First-principles data

When an In atom (bonded to 6 O; 3.96 Å from the defect) at interstitial H (charge -1; as a hydroxyl; nearest metals Zn at 2.4 Å, In at 2.5 Å, Zn at 2.5 Å, Zn at 2.9 Å and Ga at 3.1 Å) in low-density non-crystalline InGaZnO$_4$ (mass density 4.75 g/cm³) is calculated with HSE06 on r2SCAN geometries (remark: such values missed their lab check, which had only other elements; a learned potential made the glass; metals trap two of the electrons, and in HSE06 such forms are almost never as stable as charge +1; the sign means little, as η is near 1), the quadrupole coupling C_Q of ¹¹⁵In is -208 MHz.
When the first transition state in the aqueous cleavage of the Si-O bond of SiF2-O in the ring SiF2O(SiH2O)4 (a cluster model of SiO2) by H3PO4 (3 further explicit waters, etchant at 1 mol/L, associative path; at this point: Si-O forms) is calculated with ωB97M-V/SMD//B3LYP-D4, the Si-O Wiberg bond order (bond to the leaving group) is 0.74, the intrinsic atomic orbital charge on the central Si is 2.00 e, the intrinsic atomic orbital charge on the leaving O is -1.00 e and the Si-O Wiberg bond order (forming bond) is 0.23.
When the gas-phase reaction InMeF2 → InMeF + F is calculated with a collision-limit estimate on CCSD(T)//PBE0-D3(BJ) (remark: not checked against measurements), the log10 of an upper bound on the high-pressure rate constant in s⁻¹ (200 °C) is -33.3, the log10 of an upper bound on the high-pressure rate constant in s⁻¹ (300 °C) is -24.4 and the log10 of an upper bound on the high-pressure rate constant in s⁻¹ (400 °C) is -18.1.
We ran r2SCAN+rVV10 on the reaction Al* + F* + Sn(acac)2(g) → Al(acac)* + SnF(acac)(g) at a top Al atom (originally bonded to 3 N and 3 F) on AlN(0001), with three F for every four top Al atoms (1.33 nm² cell) (remark: not checked against measurements; the polar slab has an unscreened field) and found that its reaction energy of the ligand's uptake is -2.43 eV.